First-principles data

DFT (PBEsol) gives In3GaAl2As6 in P-4m2 a volume of 25.4 Å^3/atom.
DFT (PBE) gives Al2SbAs in P-4m2 (2 + 2 superlattice) a volume of 26.8 Å^3/atom.
DFT (r2SCAN) predicts that TiTaWVC2 in Pm (1 + 1 superlattice) has a ΔHf of -0.58 eV per atom.
DFT (PBE) gives In2GaAlAs4 in Pm a length of lattice vector a of 6.940 angstrom, a b lattice parameter of 4.210 angstrom, a c-axis lattice parameter of 7.276 angstrom, a density ρ of 4.890 g/cm^3, a mean distance to the closest neighbouring atom of 2.536 angstrom and an angle between the a and c axes of the conventional cell of 90.01 degrees.
DFT (PBEsol) gives In2GaAlP4 in Cm an average bond length from P to its 4 closest atoms of 2.456 angstrom.
DFT (PBE) predicts that SrCa in Pmmn (2 + 2 superlattice) has a computed energy gap of 0.00 eV.
rVV10 gives a sheet of GeBi2SeTe3 (two layers, parallel, Se over Te) an interlayer binding energy of the bilayer of 0.254 J m-2.
PET-OMat-S (machine-learned potential) predicts that Ba2Sr2TeSe3 in P4/mmm (1 + 1 superlattice) has a volume of 36.3 Å^3/atom.